With SevenNet-l3i5 (machine-learned potential), we obtain for UPdSb2 (space group P4/nmm) (+2% biaxial strain in the (001) plane) a mean atomic volume of 23.3 Å3/atom.

Calculations on NiO2F (space group C2221) with PBEsol yield a mean atomic volume of 9.4 Å3/atom.